Task: estimate the r²SCAN+D3(BJ) result for titanium replacing tin (Ti_Sn) in K2NiF4-type Ba2O4Sn (1 in 5).
Answer: substitution energy -4.51 eV

Q: What does PBEsol give for europium replacing lanthanum (Eu_La) in pyrochlore-type La2O7Zr2 (1 in 8)?
A: The substitution energy is 1.52 eV.

Q: What does SevenNet-l3i5 (machine-learned potential) give for Al substituting for Ge (6-fold site) in Ca3Mg4Ge4 [C2/m] (1 in 12)?
A: The substitution energy is 1.17 eV.

Q: What does HSE06 give for gallium replacing platinum (Ga_Pt) in PtSrZn [Pnma] (1 in 8)?
A: The substitution energy is 1.69 eV.

Task: estimate the PBEsol result for cerium replacing titanium (Ce_Ti) in Ruddlesden-Popper O4Sr2Ti [I4/mmm] (1 in 5).
Answer: substitution energy 1.88 eV

Task: estimate the PBEsol result for indium replacing zinc (In_Zn) in PtTi5Zn2 [C2/m] (1 in 8).
Answer: substitution energy 0.15 eV

Q: What does r²SCAN give for yttrium replacing lanthanum (Y_La) in a sheet of FI2La (1 in 9)?
A: The substitution energy is 0.73 eV.

Q: What does vdW-DF-cx give for tellurium replacing sulfur (Te_S) (site 2 of 3) in S3Ti [P21/m] (1 in 24) (remark: doubtful: it includes the strain energy of another functional's geometry)?
A: The substitution energy is 1.15 eV.

Task: estimate the PET-OMat-S (machine-learned potential) result for Ge substituting for Sn in L12 Pt3Sn [Pm-3m] (1 in 8).
Answer: substitution energy 0.71 eV

Q: What does PBEsol give for P substituting for Se (next to 1 Ge, 3 Li and 2 Zr) in Li2GeZrSe4 [P2/m] (1 in 16)?
A: The substitution energy is 1.27 eV.

Task: estimate the r²SCAN result for Na substituting for Hf in HfTi3Nb2N6 [P4/mmm] (1 in 4).
Answer: substitution energy 1.69 eV

Q: What does PBEsol give for beryllium replacing platinum (Be_Pt) in MgAgAs-type GePtTi (1 in 8) (remark: doubtful)?
A: The substitution energy is 3.55 eV.

Task: estimate the HSE06 result for magnesium replacing sodium (Mg_Na) (site 1 of 2) in Cl6KNa2Sb [R3] (1 in 8).
Answer: substitution energy 1.36 eV

Q: What does rev-vdW-DF2 give for silicon replacing iridium (Si_Ir) in BaIr2 [P4332] (1 in 16) (remark: doubtful: it includes the strain energy of another functional's geometry)?
A: The substitution energy is -0.96 eV.

Q: What does optB88-vdW give for Ca substituting for Zn in rock-salt ZnO [Fm-3m] (1 in 27) (remark: doubtful: it includes the strain energy of another functional's geometry)?
A: The substitution energy is -3.54 eV.

Task: estimate the r²SCAN result for oxygen replacing nitrogen (O_N) (next to 4 Hf and 2 W) in HfN2W3 [P4mm] (1 in 8).
Answer: substitution energy -1.47 eV

Task: estimate the r²SCAN result for calcium replacing potassium (Ca_K) (12-fold site) in F7K3Zn2 [I4/mmm] (1 in 6).
Answer: substitution energy 0.57 eV

Q: What does MACE-MPA-0 (machine-learned potential) give for hafnium replacing titanium (Hf_Ti) (site 4 of 4) in CN4Ti8 [P-4m2] (1 in 16)?
A: The substitution energy is 0.10 eV.

Task: estimate the SCAN result for arsenic replacing germanium (As_Ge) (site 8 of 8) in Ge8SiSn3 [Cm] (1 in 24) (remark: doubtful: it includes the strain energy of another functional's geometry).
Answer: substitution energy 0.26 eV

Task: estimate the r²SCAN result for gold replacing silver (Au_Ag) in stannite Ag2S4SnZn (1 in 8).
Answer: substitution energy 0.56 eV

Q: What does HSE06 give for rubidium replacing barium (Rb_Ba) in AgBaGaMg2 [I4mm] (1 in 5)?
A: The substitution energy is 1.51 eV.

Task: estimate the LDA result for tin replacing tantalum (Sn_Ta) in Mg2N3Ta [C2/m] (1 in 6) (remark: doubtful: it includes the strain energy of another functional's geometry).
Answer: substitution energy 6.03 eV

Task: estimate the HSE06 result for a bromine substitutional on arsenic in wurtzite GaAs [P6_3mc] (1 in 24) (remark: doubtful: it includes the strain energy of another functional's geometry).
Answer: substitution energy 2.60 eV

Q: What does r²SCAN give for aluminum replacing boron (Al_B) (site 1 of 2) in B6CrTa2 [P6/mmm] (1 in 24)?
A: The substitution energy is 4.66 eV.